{"formula": "MgLaSn₂", "sg": "P4/mmm, tetragonal", "xc": "rev-vdW-DF2", "E_f [eV atom⁻¹]": -0.6}
{"formula": "CdI2-type vanadium diiodide", "sg": "P3̄m1, trigonal", "case": "uniaxial strain ∥ [11̄00]: +3%", "xc": "r2SCAN+D3(BJ)", "maximum site-projected spin moment [μB]": 2.822, "total energy per atom referenced to zero strain [meV per atom]": 4.905, "uniaxial stress σ (positive in tension) [GPa]": 1.623}
{"formula": "PtPdIn", "sg": "C2/m, monoclinic", "xc": "DFT (PBEsol)", "mean atomic volume [Å^3/atom]": 16}
{"formula": "La₂PTe", "sg": "P4/mmm, tetragonal", "xc": "DFT-LDA", "remark": "without LO-TO splitting", "ω_max(Γ) [cm⁻¹]": 207}
{"formula": "PtInF6", "sg": "C2/m", "xc": "vdW-DF3-opt1", "remark": "doubtful: it includes the strain energy of another functional's geometry", "E_f [eV atom⁻¹]": -1.8}
{"formula": "SrGaB₂S₆", "sg": "R3̄, rhombohedral", "xc": "TM", "remark": "doubtful: it includes the strain energy of another functional's geometry", "E_f [eV atom⁻¹]": -0.7}
{"formula": "Rb₄HI₃", "sg": "Pm3̄m, cubic", "xc": "DFT (r2SCAN)", "D_calc [g/cm3]": 3.137, "⟨d_NN⟩ [Å]": 3.631, "unit-cell edge length a [Å]": 7.262, "average nearest-neighbor distance around I (CN = 6) [Å]": 3.631, "average nearest-neighbor distance around H (CN = 6) [Å]": 3.631}
{"formula": "V₂MoCo₉", "sg": "P3̄m1, trigonal", "xc": "SevenNet-l3i5 (machine-learned potential)", "bulk modulus B_0 [GPa]": 273}